First-principles data

Li₇TaO₆ (R3, #146) by r2SCAN meta-GGA (remark: without LO-TO splitting) -> top optical phonon 757 cm-1
Mg₂InVN₄ (Pmn2₁, #31) by r2SCAN meta-GGA -> static permittivity 11.8
B2 MgAu by PBEsol with spin–orbit coupling -> phonon energy below which half of the resistivity at 77 K lies 6.0 meV
CuAl3Se5 (P1), holes by HSE06 with spin–orbit coupling -> Seebeck coefficient at 900 K (doping 1e+18 per cm³) 762 μV/K, Seebeck coefficient at 900 K (doping 1e+19 per cm³) 564 μV/K, Seebeck coefficient at 900 K (doping 1e+20 per cm³) 368 μV/K, Seebeck coefficient at 900 K (doping 1e+21 per cm³) 186 μV/K
Ca₂Bi₂O₅ (P1̄, #2), n-type carriers by r2SCAN with spin–orbit coupling -> highest power factor over relaxation time (300 K) 4.0 ×10¹⁰ W/(m K² s), highest power factor over relaxation time (600 K) 3.3 ×10¹⁰ W/(m K² s), highest power factor over relaxation time (900 K) 3.0 ×10¹⁰ W/(m K² s)
KGaCl4 (Pnna) by r2SCAN+rVV10 -> mean on site force constant (K) 30 N/m, mean on site force constant (Ga) 242 N/m, mean on site force constant (Cl) 86 N/m
Zn₂SiS₄ (I4̄2m, #121), T = 600 K by r2SCAN meta-GGA -> cubic forces at classical thermal displacements percent of harmonic 23, four phonon percent of heat carrying phonons scattering 20, tunnelling percent of conductivity 3
NASICON-type AgTi₂(PO₄)₃ by r2SCAN meta-GGA -> volume 12.9 Å³/atom
Ce₂N₂Se (P3̄m1, #164), T = 300 K by r2SCAN meta-GGA -> median free path (heat carriers) 43 nm, median speed (heat carriers) 2.5 km/s, median lifetime (heat carriers) 17 ps
Au₂O(SeO₃)₂ (Pba2, #32) by r2SCAN+rVV10 -> energy above hull 5 meV/atom, cohesive energy 3.50 eV/atom, density 7.03 g/cm³, formation energy with spin-orbit coupling -0.519 eV/atom
Ta₃B₂ (P4/mbm, #127) by r2SCAN meta-GGA -> rms displacement along one axis at 298 K (Ta) 0.043 Å, rms displacement along one axis at 298 K (B) 0.063 Å
Rb3KRe2O9 (P63/mmc) by r2SCAN meta-GGA (remark: has imaginary modes; without LO-TO splitting) -> top optical phonon 929 cm-1